Computed values

Zn(OH)2 (Cmc21) was studied in r2SCAN+rVV10, where its net magnetic moment equals 0.00 μB/atom. BiSrSe$_{2}$F (P4/nmm) was studied in HSE06+D3, where its net magnetic moment equals 0.00 μB/atom. Pt$_{3}$Sb$_{2}$ (Ibam) was studied in r2SCAN+D4, where its net magnetic moment equals 0.00 μB/atom. 3R-ScAgO$_{2}$ was studied in r2SCAN+rVV10, where its net magnetic moment equals 0.00 μB/atom. PdMnRb$_{2}$Cl$_{6}$ (P4/mmm) was studied in r2SCAN+U, where its net magnetic moment equals 0.00 μB/atom. AgCs$_{2}$AsCl$_{6}$ (Amm2) was studied in r2SCAN+rVV10, where its net magnetic moment equals 0.00 μB/atom. Within HSE06, NaKB$_{2}$O$_{4}$ (Pmn2$_{1}$) is found to have a net magnetic moment of 0.00 μB/atom. Pt$_{2}$KCsTe$_{4}$ (Cm) was studied in r2SCAN+rVV10, where its net magnetic moment equals 0.00 μB/atom. Ni$_{3}$Se$_{4}$O$_{10}$Cl$_{2}$ (C2/m) was studied in r²SCAN, where its net magnetic moment equals 0.11 μB/atom. Within r2SCAN+rVV10, NaCuFe2Se4 (Cm) is found to have a net magnetic moment of 0.00 μB/atom. FeNiSr$_{3}$O$_{7}$ (I4mm) was studied in r²SCAN (remark: the magnetic order is undecided), where its net magnetic moment equals 0.33 μB/atom. Within r2SCAN+rVV10, P (I4/mcm) is found to have a net magnetic moment of 0.00 μB/atom. Ga$_{2}$Cs$_{2}$GeAs$_{4}$ (C2/c) was studied in r²SCAN, where its net magnetic moment equals 0.00 μB/atom. Within PBE, TlPt$_{4}$Cs$_{5}$ (I$\bar{4}$) is found to have a net magnetic moment of 0.00 μB/atom. Within r2SCAN+rVV10, SnZrSe$_{3}$ (Pnma) is found to have a net magnetic moment of 0.00 μB/atom. Within r²SCAN, Al$_{5}$Cu$_{3}$Y$_{4}$ (Amm2) is found to have a net magnetic moment of 0.00 μB/atom. Within r²SCAN, antiperovskite AlSc$_{3}$C is found to have a net magnetic moment of 0.00 μB/atom. Within LDA, Cu$_{2}$BaAs$_{2}$ (I4/mmm) is found to have a net magnetic moment of 0.00 μB/atom. Within r²SCAN, VNiS$_{2}$ (P2/c) is found to have a net magnetic moment of 0.00 μB/atom. Nb$_{2}$I$_{5}$Br$_{3}$ (P1) was studied in r2SCAN+rVV10, where its net magnetic moment equals 0.00 μB/atom. CdF (I4/mmm) was studied in HSE06, where its net magnetic moment equals 0.00 μB/atom. (C$_{4}$H$_{4}$N$_{2}$)(Br$_{2}$) (Immm) was studied in r2SCAN+D4, where its net magnetic moment equals 0.00 μB/atom. Within r²SCAN, C14 Laves phase V$_{2}$Ta is found to have a net magnetic moment of 0.00 μB/atom. RuCs$_{2}$AsH$_{6}$ (Imm2) was studied in r²SCAN, where its net magnetic moment equals 0.00 μB/atom.